Simulation summary

| Crystal | Symmetry | Case | Functional | Remark | Result |
|---|---|---|---|---|---|
| Ge5Si7 | P3m1, trigonal | Vac(Si)⁰ defect (site 6 of 7), Si-rich limit, 36-atom supercell | LDA | doubtful: it includes the strain energy of another functional's geometry | E_f 2.31 eV |
| ordered Li9Si1.5Ge2.5 | P3m1, trigonal | - | PW91 | - | formation energy per atom -0.34 eV atom⁻¹ |
| ordered Si0.5Ge0.5 | Cm, monoclinic | Si(Ge)⁰ defect (site 3 of 5), Si-rich limit, 30-atom supercell | PBEsol | - | E_f 0.03 eV |
| TaNbC | P3m1, trigonal | - | PBEsol | - | mean atomic volume 13.7 Å³/atom |